DFT results

HF attack on the Si-Si bond of SiH(NH₂)₂-SiH₃ in water (cluster model of silicon-rich silicon nitride), associative pathway, 3 additional explicit waters, etchant concentration 1 mol/L by r²SCAN-D4/SMD//B3LYP-D4 (remark: this method missed its lab check; probably overstates the barrier, as another protonated group would leave first) → largest free energy barrier at 25 °C measured from the reactants or any preceding minimum 51.3 kJ/mol, log10 k (Eyring, per bond, k in s⁻¹, 25 °C, 1 M etchant) 3.8
HF etching of the Si–O bond of Si(CH₃)₂–O in the cyclic cluster Si(CH₃)₂O(SiH₂O) modelling a low-k organosilicate, in aqueous solution, associative pathway, 3 additional explicit waters, etchant concentration 1 mol/L by LC-ωPBE-D3(BJ)/SMD//B3LYP-D4 (remark: this method missed its lab check; a structure keeps a stray imaginary mode) → largest free energy barrier at 25 °C measured from the reactants or any preceding minimum 38.9 kJ/mol, log10 k (Eyring, per bond, k in s⁻¹, 25 °C, 1 M etchant) 6.0
aqueous In-O scission with OH⁻ as the etching species (In(OH)₂(H₂O)-OIn(OH)₂(H₂O) cluster for In₂O₃), explicit solvation by 3 extra waters, 1 molar etchant, hydrolytic mechanism by ωB97M-V/C-PCM//B3LYP-D4 (remark: this method missed its lab check; the metal has fewer neighbors than in many solids, so may react far more easily than its film; the metal may hold too few waters; ωB97M-V's barriers on metals are below measured ones; forms with a further bridge, which can be much lower, were left out) → largest free energy barrier at 25 °C measured from the reactants or any preceding minimum 29.1 kJ/mol, log10 k (Eyring, per bond, k in s⁻¹, 25 °C, 1 M etchant) 7.7
aqueous-phase scission of the Si-N linkage of the cluster SiF₃-N(SiH₃)₂ (model for silicon nitride) by NH₂OH, with O as the attacking atom, associative pathway, 3 additional explicit waters, etchant concentration 1 mol/L by PBE0-D3(BJ)/SMD//B3LYP-D4 (remark: this method missed its lab check; ωB97M-V's Si-N barriers are far below those from measured etch rates) → overall free-energy barrier ΔG‡ (25 °C, largest climb from the reactants or any earlier minimum, even an off-pathway one) 62.0 kJ/mol
Si cluster model SiH(SiH₃)(OH)-H undergoing Si-H oxidation by H₂O₂ in water, 3 extra explicit H2O, [etchant] = 1 M, multistep oxidation, not the lowest path found by r²SCAN-D4/SMD//B3LYP-D4 (remark: this method missed its lab check) → largest free energy barrier at 25 °C measured from the reactants or any preceding minimum 70.0 kJ/mol
H₂O₂/HCl-mediated oxidation of the Si-Si bond of SiH(OSiH₃)₂-SiH₃ (cluster model for native silicon oxide) in water, 3 more H2O in the explicit shell, preassociated etchant at 1 mol/L, alternative to the lowest route, oxidation via several elementary steps by ωB97M-V/C-PCM//B3LYP-D4 (remark: this method missed its lab check) → largest free energy barrier at 25 °C measured from the reactants or any preceding minimum 132.9 kJ/mol
aqueous Ta-O scission with HF₂⁻ as the etching species (TaO(OH)₂-OTaO(OH)₂ cluster for Ta₂O₅), with 3 extra explicit water molecules and 1 M etchant, route where the new group first attaches to the metal by PBE0-D3(BJ)/SMD//B3LYP-D4 (remark: this method missed its lab check; the metal has fewer neighbors than in many solids, so may react far more easily than its film; the metal may hold too few waters; ωB97M-V's barriers on metals are below measured ones; forms with a further bridge, which can be much lower, were left out) → largest free energy barrier at 25 °C measured from the reactants or any preceding minimum 60.0 kJ/mol, log10 k (Eyring, per bond, k in s⁻¹, 25 °C, 1 M etchant) 2.3
wet-etch step in which H₃PO₄ in water breaks the Sn-O bond of the SnO₂ cluster model Sn(OH)₃-OSn(OH)₃, no further explicit waters, etchant at 1 mol/L, a path on which the metal first binds the new group by r²SCAN-D4/SMD//B3LYP-D4 (remark: this method missed its lab check; the metal has fewer neighbors than in many solids, so may react far more easily than its film; the metal may hold too few waters; ωB97M-V's barriers on metals are below measured ones; forms with a further bridge, which can be much lower, were left out) → largest free energy barrier at 25 °C measured from the reactants or any preceding minimum 43.9 kJ/mol, log10 k (Eyring, per bond, k in s⁻¹, 25 °C, 1 M etchant) 5.1